Computed values

Formula, Case, Theory, Remark, Approximate volume change per added Cl atom [Å³], Greatest distance moved by a host atom (one of the aluminum atoms) [angstrom]
an extra Cl atom in amorphous Ti37Al27C36, "in one cell, at the most stable site, with nearby atoms Ti 2.46, Ti 2.54, Ti 2.57, Ti 2.75, Ti 2.95 Å away", r2SCAN meta-GGA, "a most stable site has a host atom moved to another place, and a lower one may have been missed; a learned potential made the glass", 11.1, 4.30